Calculated properties

## MoNi$_2$ (Cmcm)
r2SCAN results
formation energy: -0.05 eV per atom

## Ti$_2$FeGe$_2$ (C2/m)
r2SCAN results
formation energy: -0.47 eV per atom

## Mn2Zn (I4/mmm)
r2SCAN results
formation energy: -0.09 eV per atom

## Mg$_2$NiBr$_6$ (C2/m)
r2SCAN+U+rVV10 results
formation energy: -1.35 eV per atom

## LaCuO3 (Pnma)
r2SCAN results
formation energy: -2.27 eV per atom

## Ba$_2$ZnTeS$_5$ (Cmc2$_1$)
r2SCAN+rVV10 results
formation energy: -1.32 eV per atom

## Sn$_2$SBrCl (P2/c)
r2SCAN+rVV10 results
formation energy: -0.75 eV per atom

## Y2PdSn4 (Amm2)
r2SCAN results
formation energy: -0.65 eV per atom